First-principles data

interstitial O in the SiO<sub>2</sub>/Si(110) interface region, 0.7 Å into the Si from interface 1, bonded to 2 Si at charge 0 by HISS (remark: one site in one model; shallow levels aren't counted) -> single stable charge state over the full range of E<sub>F</sub> in the Si gap 0.00 e